compound, space group, theory, result
Ag5 Au4 Pt2, P2/m, r²SCAN, atomic volume 17.4 Å3/atom
La2Mo2N5, P4/mmm, r²SCAN, R at λ = 450 nm 40 %; R at λ = 550 nm 40 %; R at λ = 633 nm 38 %; R at λ = 650 nm 37 %
Sr3SiO5 (tristrontium silicate), I4/mcm, r²SCAN, electric field gradient Vzz at Si -1.12 ×10²¹ V/m²; electric field gradient asymmetry η at the silicon nucleus 0.00
Ba6 S5 Te1, C2/m, HSE, theoretical Eg (direct) 2.93 eV; bandgap calculated with spin–orbit coupling (SOC) 2.65 eV; theoretical minimum direct band gap with spin-orbit coupling 2.77 eV
K1 Na2 O2 Rb1, P-3m1, HSE, theoretical Eg (direct) 3.25 eV; bandgap calculated with spin–orbit coupling (SOC) 3.24 eV
C12H12Cu2O4S4, P21/c, r²SCAN+rVV10, net magnetization 0.00 μB per atom
As1 Sc5 Sn2, I4/mcm, r²SCAN, Sc-projected spin moment magnitude from a calculation with spin-orbit coupling 0.30 Bohr magnetons; total spin magnetization with SOC 2.38 μB per formula unit
Ag6Mo10O33, P-1, r²SCAN, average Bader charge of Ag 0.82 e; average Bader charge of Mo 2.77 e; average Bader charge of O -0.99 e
Y4Hf3O12, P-1, r²SCAN, average Bader charge of Y 2.24 e; average Bader charge of Hf 2.71 e; average Bader charge of O -1.42 e
S1 Se5 Zr4, C2/m, r²SCAN, ΔHf -1.59 eV per atom
MnNb2Se4, C2/m, r²SCAN, net magnetization 0.00 μB per atom
Cl5 Ge1 Sr1 Tl1, C2/c, r²SCAN+rVV10, electric field gradient Vzz at Ge -7.83 ×10²¹ V/m²; electric field gradient asymmetry η at the germanium nucleus 0.45; Ge quadrupolar coupling magnitude 37.1 MHz; maximum germanium nuclear quadrupole resonance (NQR) frequency 6.08 MHz